Calculated properties

rhombohedral Cu3ScS3 [R-3] / DFT-r2SCAN / averaged Cu self-IFC 56 N/m / averaged Sc self-IFC 97 N/m / averaged S self-IFC 136 N/m
orthorhombic Ge2ON2 [Cmc2_1], conduction-band electrons / r²SCAN + spin-orbit coupling / S (300 K, doping 1e+18 cm⁻³) -348 μV K⁻¹ / S (300 K, doping 1e+19 cm⁻³) -164 μV K⁻¹ / S (300 K, doping 1e+20 cm⁻³) -46 μV K⁻¹
rhombohedral MgPtF6 [R-3], T/K = 600 / DFT-r2SCAN / median free path of the heat carriers 15 nm / median group velocity vg of the heat carriers 2.8 km s⁻¹ / τ_median of heat-conducting phonons 5.5 ps
orthorhombic BaCaMgAsP [Cmc2_1] / r²SCAN+rVV10 / formation energy per atom -1.29 eV/atom
orthorhombic MgCd3O4 [Cmmm], hole carriers / r²SCAN + spin-orbit coupling (remark: The undoped crystal's own electrons and holes change the coefficient by 10 μV/K or more up to 10¹⁸ per cm³ at 600 K and up to 10¹⁹ at 900 K, and the second set's often at heavier doping and lower temperature too. Those values, of which some even have their sign reversed, hang on the gap, and on giving electrons and holes the same relaxation time. r2SCAN usually makes a gap too narrow. HSE06 gives these bands a gap of 1.33 eV) / maximum S²σ/τ at 300 K 54 ×10¹⁰ W/(m K² s) / maximum S²σ/τ at 600 K 110 ×10¹⁰ W/(m K² s) / maximum S²σ/τ at 900 K 150 ×10¹⁰ W/(m K² s)
cubic Sr2Ca6Ir [Fm-3m] / DFT-r2SCAN / electron–phonon mass-enhancement parameter λ 0.15 / relative contribution of the three lowest phonon branches to λ 22 % / superconducting transition temperature 0.00 K / superconducting critical temperature Tc (anisotropic calculation) 0.00 K / Sommerfeld constant γ including the electron-phonon factor (1 + λ) 21 mJ/(K² mol of formula units) / N(EF) for both spins 0.86 per eV per atom
trigonal BaZr(AsO4)2 [P-3] / DFT-r2SCAN (remark: has imaginary modes; without LO-TO splitting) / top zone-centre optical mode 961 cm-1
cubic Ba4As2Se [Fd-3m], T/K = 300 / r²SCAN+rVV10 / ω at 50% κph accumulation (100 nm grains) 42 cm-1 / ω at 90% κph accumulation (100 nm grains) 90 cm-1
half-Heusler MgCuSb / DFT-r2SCAN / dω/dP of the highest-frequency phonon 6.0 cm-1/GPa / Grüneisen constant of the highest-frequency vibration 2.09 / minimum of −∂ln ωi/∂ln V over modes with ωi ≥ 50 cm-1 2.09 / B 75 GPa
Ag2ZnSnS4 [I-4], electrons / HSE06 + spin-orbit coupling / S (900 K, doping 1e+18 cm⁻³) -428 μV K⁻¹ / S (900 K, doping 1e+19 cm⁻³) -237 μV K⁻¹ / S (900 K, doping 1e+20 cm⁻³) -89 μV K⁻¹
orthorhombic La3SiN4F [Pnma] / DFT-r2SCAN / formation energy per atom -2.05 eV/atom
hexagonal Cs3Mo2Br9 [P6_3/mmc] / r²SCAN+U+rVV10 / heat capacity per unit mass at constant volume and 298 K 0.259 J g⁻¹ K⁻¹
triclinic Mn(PO4)F [P-1] / r²SCAN+U and HSE06 / max. polar LO freq. 1181 cm-1
rhombohedral NiCr3S6 [R-3], T/K = 300 / DFT-r2SCAN (remark: metallic, and in good metals electrons carry most of the heat; the lattice part leaves out scattering by electrons, so may be too high) / κph 5.1 W/(m·K) / lattice thermal conductivity without isotope scattering 5.2 W/(m·K) / lattice thermal conductivity of a polycrystal with 100 nm grains 3.5 W/(m·K) / phononic thermal diffusivity 2.3 mm²/s / CV per unit volume 2.20 MJ/(m³ K) / anharmonic linewidth/frequency (heat-capacity-weighted, %) 1.6
orthorhombic CaInBr3 [Cmcm] / r²SCAN and r²SCAN+rVV10 / ε∞ 4.05 / phonon contribution to the static permittivity 14.0 / index of refraction (n) 2.01 / birefringence 0.017 / sub-bandgap reflectance 0.113 / αe 19.1 Å³ per formula unit
monoclinic NaSmCoWO6 [P2_1] / r²SCAN+U (remark: without LO-TO splitting) / top zone-centre optical mode 854 cm-1
C4H13NO6P2Zn [P-1] / r²SCAN+rVV10 / highest phonon frequency ω_max 3382 cm-1 / highest LO phonon frequency at Γ 3382 cm-1 / arithmetic mean of the phonon frequencies 1112 cm-1 / Debye temperature from the mean lattice vibrational frequency 2133 K / widest gap in the phonon density of states 1234 cm-1 / zero-point energy correction 206.8 meV per atom
hexagonal BaYbSi4N7 [P6_3mc], T/K = 300 / DFT-r2SCAN / κL,a 11 W/(m·K) / κL,b 11 W/(m·K) / c-axis lattice thermal conductivity 14 W/(m·K)
tetragonal GaZrSbO6 [P4_2nm] / DFT-r2SCAN / highest phonon frequency ω_max 804 cm-1 / arithmetic mean of the phonon frequencies 382 cm-1 / Debye temperature from the mean lattice vibrational frequency 733 K / widest gap in the phonon density of states 0 cm-1 / zero-point energy correction 71.1 meV per atom / heat capacity per unit mass at constant volume and 298 K 0.440 J g⁻¹ K⁻¹
tetragonal CuMg14AlO16 [P4/mmm] / DFT-r2SCAN / heat capacity per unit mass at constant volume and 298 K 0.864 J g⁻¹ K⁻¹
orthorhombic scandium(III) selenide (Sc2Se3) [Immm] / DFT-r2SCAN / vibrational free energy at 50 K 29 meV per atom / vibrational free energy at 100 K 26 meV per atom / vibrational free energy at 200 K 6 meV per atom / vibrational free energy at 298 K -24 meV per atom / vibrational free energy at 600 K -161 meV per atom / vibrational free energy at 1000 K -402 meV per atom
monoclinic AgSnO(PO4) [C2/c], T/K = 600 / DFT-r2SCAN / ω at 50% κph accumulation (100 nm grains) 100 cm-1 / ω at 90% κph accumulation (100 nm grains) 511 cm-1
orthorhombic Sr2NbN3 [Cmc2_1] / DFT-r2SCAN / spontaneous polarization 57.8 μC/cm² / upper limit of the energy barrier to polarisation reversal 120 meV per atom / polar double-well depth (upper bound) 120 meV per atom / upper bound on the ideal switching field 30.4 MV/cm / energy of the nonpolar reference structure relative to the polar phase 120 meV per atom
cubic Ga3AlN4 [P-43m], T/K = 600 / DFT-r2SCAN / third- to second-order force ratio F3/F2 in percent at classical thermal displacements 19 / percentage contribution of four-phonon processes to the scattering of heat-carrying phonons 7 / coherences' conductivity κC as a percentage of total lattice thermal conductivity 1